r²SCAN gives Rh(111)/Ru(0001) (coherent interface, interfacial solute: C) (most stable site, one solute atom per 0.75 nm², matched at 1:1 surface cells, rotated by 0°, Ru strained by -0.6% and -0.6%) (remark: an idealized interface, with no sites tried inside the Ru) a distance from the C solute to the nearest Rh atom of 1.99 Å, an atoms-in-molecules (AIM) charge of the C solute atom of -0.61 e and a volume of the Voronoi polyhedron around the C solute of 8.0 Å³.